Computed values

With HSE06, we obtain for the hafnium–titanium complex (Hf<sub>Al</sub>–Ti<sub>Al</sub>) in wurtzite AlN [No. 186] (charge -1, spin 3/2, about C1 symmetry, nucleus: N with 2 Al at 1.80 to 1.82 Å, 1 Hf at 2.02 Å and 1 Ti at 2.07 Å, 2.07 Å from the atom with the most spin) (remark: the ground state is unsure) an isotropic ¹⁴N hyperfine coupling a of -1.34 MHz, an axial ¹⁴N hyperfine coupling b (A∥ = a + 2b) of -0.77 MHz, a quadrupole coupling eQVzz/h of ¹⁴N of -0.70 MHz, a field-gradient asymmetry η of 0.37, a net spin on the atom (in its Voronoi cell) of 0.102 electrons and a net s spin on the atom (in its PAW sphere) of -0.001 electrons. With PBEsol on HSE06 geometries, we obtain for Ta on Ga's site in wurtzite GaN [P63mc] (charge +1, spin 1/2, about Cs symmetry, nucleus: N with 3 Ga at 1.97 to 1.98 Å and 1 Ta at 2.02 Å, 2.02 Å from the atom with the most spin) an isotropic ¹⁴N hyperfine coupling a of 0.10 MHz, an axial ¹⁴N hyperfine coupling b (A∥ = a + 2b) of 1.00 MHz, a quadrupole coupling eQVzz/h of ¹⁴N of -1.05 MHz and a net spin on the atom (in its Voronoi cell) of 0.035 electrons.